DFT results

formula & symmetry & method & E_form [eV atom⁻¹] \\
\hline
PtIr2NiSi4 & Pm & DFT (PBE) & -0.66 \\